Simulation summary

r2SCAN meta-GGA run on In5NAs3Sb in Cm, monoclinic finished: density = 5.849 g/cm³, mean distance to the nearest neighbour = 2.480 Å, lattice constant a = 22.07 Å, lattice constant b = 4.214 Å, lattice constant c = 5.919 Å, β of the conventional cell = 105.4 °
DFT (PBEsol) run on Pd3Te4 in C2/m, monoclinic, point defect V(Te)^0 (4-fold site), Pd-rich environment, 28 atoms per supercell finished: formation energy = 0.71 eV
HSE06 hybrid DFT run on Mg2Cd3S3Te2 in Cm, monoclinic, point defect H(i)^0, 30-atom simulation cell finished: calculated widest gap near the Fermi level = 1.202 eV, calculated gap between filled and empty levels = 0.000 eV
r2SCAN meta-GGA run on Pb6SSe4Te in P1, triclinic finished: lattice constant a = 4.386 Å, lattice constant b = 8.836 Å, lattice constant c = 9.808 Å